Q: What does r2SCAN on r2SCAN+rVV10 geometries give for a surface Ge atom (bonded to O and 2 Ge, and to F of the adsorbate; 1.5 Å below the adsorbate-free surface's top heavy atom) beside reacted F2 (split into 2 × F (on Ge)) on Ge(100)-(2×1), with one OH and one H on each dimer, and every OH on the same side of the row (coverage 0.78 per nm²) (remark: other products may be lower)?
A: The initial-state Bader charge of Ge (no core hole) is 1.27 e and the Bader charge of Ge with the core hole (hole charge included) is 1.23 e.